At the r2SCAN level, TiNi2P2 in P-3m1, No. 164 shows a unscreened plasma energy of free electrons of 4.05 eV, a least unscreened plasma energy over polarisations of 3.87 eV, a lowest plasmon of 8.87 eV, a sunlight absorbed by an opaque piece of 44 %, a daylight through a 10 nm film of 24 % and a width of hyperbolic range of 0.00 eV. According to r2SCAN, V6GeSi in Pm-3, No. 200 has a unscreened plasma energy of free electrons of 3.43 eV, a sunlight absorbed by an opaque piece of 38 %, a daylight through a 10 nm film of 15 % and a mean interband ε2 from 800 to 2500 nm of 45. At the r2SCAN level, Zr4MoNi in F-43m, No. 216 shows a unscreened plasma energy of free electrons of 1.51 eV, a lowest plasmon of 17.98 eV, a plasmonic quality −ε1/ε2 at 633 nm of 0.09, a sunlight absorbed by an opaque piece of 39 %, a daylight through a 10 nm film of 19 % and a mean interband ε2 from 800 to 2500 nm of 51. According to r2SCAN, NiCu15 in P-6m2, No. 187 has a unscreened plasma energy of free electrons of 6.57 eV, a least unscreened plasma energy over polarisations of 6.05 eV, a plasmonic quality −ε1/ε2 at 633 nm of 0.87, a sunlight absorbed by an opaque piece of 24 %, a daylight through a 10 nm film of 30 % and a width of hyperbolic range of 0.00 eV. According to r2SCAN, HfRhAu2 in Cmcm, No. 63 has a unscreened plasma energy of free electrons of 3.61 eV, a least unscreened plasma energy over polarisations of 3.21 eV, a lowest plasmon of 11.91 eV, a sunlight absorbed by an opaque piece of 45 %, a daylight through a 10 nm film of 15 % and a width of hyperbolic range of 0.00 eV. At the r2SCAN level, Y3Ni4B4C3 in I4/mmm, No. 139 shows a unscreened plasma energy of free electrons of 3.21 eV, a least unscreened plasma energy over polarisations of 2.62 eV, a lowest plasmon of 18.90 eV, a sunlight absorbed by an opaque piece of 48 %, a daylight through a 10 nm film of 24 % and a width of hyperbolic range of 0.00 eV. At the r2SCAN level, La2Co3 in Cmce, No. 64 shows a unscreened plasma energy of free electrons of 2.22 eV, a least unscreened plasma energy over polarisations of 1.29 eV, a lowest plasmon of 9.96 eV, a sunlight absorbed by an opaque piece of 42 %, a daylight through a 10 nm film of 17 % and a width of hyperbolic range of 0.00 eV. At the r2SCAN level, Zr6RhPt in I4/mmm, No. 139 shows a unscreened plasma energy of free electrons of 4.18 eV, a least unscreened plasma energy over polarisations of 3.72 eV, a lowest plasmon of 10.65 eV, a plasmonic quality −ε1/ε2 at 633 nm of 0.51, a sunlight absorbed by an opaque piece of 35 % and a daylight through a 10 nm film of 23 %. According to r2SCAN, Li8Zn2Ge3 in R-3c, No. 167 has a unscreened plasma energy of free electrons of 2.64 eV, a least unscreened plasma energy over polarisations of 1.40 eV, a lowest plasmon of 0.89 eV, a width of clear window above plasmon of 0.00 eV, a sunlight absorbed by an opaque piece of 57 % and a daylight through a 10 nm film of 21 %. According to r2SCAN, La2Mg3Ag in Pmm2, No. 25 has a unscreened plasma energy of free electrons of 2.97 eV, a least unscreened plasma energy over polarisations of 2.30 eV, a lowest plasmon of 11.02 eV, a plasmonic quality −ε1/ε2 at 633 nm of 0.80, a sunlight absorbed by an opaque piece of 33 % and a daylight through a 10 nm film of 30 %. According to r2SCAN, Ca2MgPd3Sb4 in P-4m2 has a unscreened plasma energy of free electrons of 3.35 eV, a least unscreened plasma energy over polarisations of 1.94 eV, a lowest plasmon of 13.34 eV, a sunlight absorbed by an opaque piece of 50 %, a daylight through a 10 nm film of 41 % and a width of hyperbolic range of 0.00 eV. According to r2SCAN, Ag4Au4Bi in I4/mmm, No. 139 has a unscreened plasma energy of free electrons of 5.93 eV, a plasmonic quality −ε1/ε2 at 633 nm of 0.94, a sunlight absorbed by an opaque piece of 28 %, a daylight through a 10 nm film of 26 %, a width of hyperbolic range of 0.00 eV and a mean interband ε2 from 800 to 2500 nm of 41. At the r2SCAN level, Y5In6 in Immm, No. 71 shows a unscreened plasma energy of free electrons of 2.95 eV, a least unscreened plasma energy over polarisations of 2.56 eV, a lowest plasmon of 12.21 eV, a sunlight absorbed by an opaque piece of 44 %, a daylight through a 10 nm film of 20 % and a width of hyperbolic range of 0.00 eV. At the r2SCAN level, BaPdIn in P213 shows a unscreened plasma energy of free electrons of 2.94 eV, a lowest plasmon of 9.14 eV, a plasmonic quality −ε1/ε2 at 633 nm of 0.16, a sunlight absorbed by an opaque piece of 48 %, a daylight through a 10 nm film of 34 % and a mean interband ε2 from 800 to 2500 nm of 19. According to r2SCAN, Zr5Pb3Ge in P6_3/mcm, No. 193 has a unscreened plasma energy of free electrons of 2.74 eV, a least unscreened plasma energy over polarisations of 2.22 eV, a lowest plasmon of 16.11 eV, a sunlight absorbed by an opaque piece of 49 %, a daylight through a 10 nm film of 25 % and a width of hyperbolic range of 0.00 eV. At the r2SCAN level, NiRu3Al4 in Pmmm, No. 47 shows a unscreened plasma energy of free electrons of 5.36 eV, a least unscreened plasma energy over polarisations of 4.98 eV, a lowest plasmon of 23.27 eV, a sunlight absorbed by an opaque piece of 42 %, a daylight through a 10 nm film of 35 % and a width of hyperbolic range of 0.00 eV. At the r2SCAN level, BaSc4Zn5 in P4/mmm shows a unscreened plasma energy of free electrons of 3.69 eV, a least unscreened plasma energy over polarisations of 2.51 eV, a lowest plasmon of 11.88 eV, a plasmonic quality −ε1/ε2 at 633 nm of 0.04, a sunlight absorbed by an opaque piece of 45 % and a daylight through a 10 nm film of 28 %. According to r2SCAN, Ba2Pt6GaSb in C2/m, No. 12 has a unscreened plasma energy of free electrons of 3.30 eV, a least unscreened plasma energy over polarisations of 2.14 eV, a lowest plasmon of 11.09 eV, a sunlight absorbed by an opaque piece of 45 %, a daylight through a 10 nm film of 24 % and a width of hyperbolic range of 0.00 eV. At the r2SCAN level, Ag5Ga2Al2 in C2/m, No. 12 shows a unscreened plasma energy of free electrons of 6.36 eV, a least unscreened plasma energy over polarisations of 5.69 eV, a lowest plasmon of 11.25 eV, a plasmonic quality −ε1/ε2 at 633 nm of 0.87, a sunlight absorbed by an opaque piece of 22 % and a daylight through a 10 nm film of 17 %. According to r2SCAN+rVV10, CuPt2Te4 in Cmmm, No. 65 has a unscreened plasma energy of free electrons of 2.04 eV, a least unscreened plasma energy over polarisations of 1.31 eV, a lowest plasmon of 17.61 eV, a sunlight absorbed by an opaque piece of 47 %, a daylight through a 10 nm film of 26 % and a width of hyperbolic range of 0.00 eV. At the r2SCAN level, Pt2Ge3 in P6_3/mmc, No. 194 shows a unscreened plasma energy of free electrons of 5.52 eV, a least unscreened plasma energy over polarisations of 4.55 eV, a lowest plasmon of 18.73 eV, a plasmonic quality −ε1/ε2 at 633 nm of 0.19, a sunlight absorbed by an opaque piece of 36 % and a daylight through a 10 nm film of 18 %. At the r2SCAN level, Y2Ta2C3 in C2/m, No. 12 shows a unscreened plasma energy of free electrons of 3.37 eV, a least unscreened plasma energy over polarisations of 2.64 eV, a lowest plasmon of 16.52 eV, a sunlight absorbed by an opaque piece of 54 %, a daylight through a 10 nm film of 32 % and a width of hyperbolic range of 0.00 eV. At the r2SCAN+U level, Ba2Nd2Co4O11 in P2/m shows a unscreened plasma energy of free electrons of 1.99 eV, a least unscreened plasma energy over polarisations of 0.12 eV, a lowest plasmon of 21.11 eV, a sunlight absorbed by an opaque piece of 75 %, a daylight through a 10 nm film of 64 % and a width of hyperbolic range of 0.53 eV. At the r2SCAN level, Ti5Ir4In in P4/mmm, No. 123 shows a unscreened plasma energy of free electrons of 3.55 eV, a least unscreened plasma energy over polarisations of 2.43 eV, a lowest plasmon of 12.98 eV, a sunlight absorbed by an opaque piece of 45 %, a daylight through a 10 nm film of 14 % and a width of hyperbolic range of 0.00 eV. According to r2SCAN, Y2ScIr2 in P4/mbm has a unscreened plasma energy of free electrons of 2.81 eV, a lowest plasmon of 11.90 eV, a sunlight absorbed by an opaque piece of 42 %, a daylight through a 10 nm film of 21 %, a width of hyperbolic range of 0.00 eV and a mean interband ε2 from 800 to 2500 nm of 41. At the r2SCAN level, LaMgAg4In2 in R-3m, No. 166 shows a unscreened plasma energy of free electrons of 5.06 eV, a least unscreened plasma energy over polarisations of 4.46 eV, a lowest plasmon of 10.76 eV, a plasmonic quality −ε1/ε2 at 633 nm of 0.51, a sunlight absorbed by an opaque piece of 34 % and a daylight through a 10 nm film of 34 %. At the r2SCAN level, Ba2Zn4InAl3 in P-4m2, No. 115 shows a unscreened plasma energy of free electrons of 5.32 eV, a least unscreened plasma energy over polarisations of 4.80 eV, a lowest plasmon of 11.08 eV, a plasmonic quality −ε1/ε2 at 633 nm of 0.13, a sunlight absorbed by an opaque piece of 39 % and a daylight through a 10 nm film of 25 %. At the r2SCAN level, MgZr2TiC in P4/mmm, No. 123 shows a unscreened plasma energy of free electrons of 1.73 eV, a least unscreened plasma energy over polarisations of 1.43 eV, a lowest plasmon of 15.92 eV, a sunlight absorbed by an opaque piece of 49 %, a daylight through a 10 nm film of 25 % and a width of hyperbolic range of 0.00 eV. According to r2SCAN, Ca6MgZn5 in Cmmm, No. 65 has a unscreened plasma energy of free electrons of 5.09 eV, a least unscreened plasma energy over polarisations of 4.79 eV, a lowest plasmon of 9.43 eV, a plasmonic quality −ε1/ε2 at 633 nm of 0.29, a sunlight absorbed by an opaque piece of 31 % and a daylight through a 10 nm film of 36 %. At the r2SCAN level, Y3PdIn2Al3 in P-62m, No. 189 shows a unscreened plasma energy of free electrons of 2.88 eV, a least unscreened plasma energy over polarisations of 2.39 eV, a lowest plasmon of 13.56 eV, a sunlight absorbed by an opaque piece of 47 %, a daylight through a 10 nm film of 22 % and a width of hyperbolic range of 0.00 eV. According to r2SCAN, Cu2AsSeS2 in Cmc2_1, No. 36 has a unscreened plasma energy of free electrons of 2.29 eV, a least unscreened plasma energy over polarisations of 1.89 eV, a lowest plasmon of 19.49 eV, a sunlight absorbed by an opaque piece of 68 %, a daylight through a 10 nm film of 53 % and a width of hyperbolic range of 0.00 eV. At the r2SCAN level, Hf3Ni7Si4 in C2/m, No. 12 shows a unscreened plasma energy of free electrons of 2.40 eV, a least unscreened plasma energy over polarisations of 2.17 eV, a lowest plasmon of 19.16 eV, a sunlight absorbed by an opaque piece of 45 %, a daylight through a 10 nm film of 24 % and a width of hyperbolic range of 0.00 eV.